Crystal; System; Functional; Remark; Si 2p binding energy shift relative to the average inside the amorphous SiO₂ [eV]
amorphous InGaZnO₄ capped with amorphous SiO₂ (model no. 2); "Si atom (bonded to 4 O at 1.63 to 1.64 Å; 5.5 Å into the amorphous SiO2 from the interface) in a stack"; HSE06 ΔSCF; "atoms' shifts narrowly missed their lab check; one small model of the interface; the frozen core made Si's shifts 12% too large in test molecules"; -0.02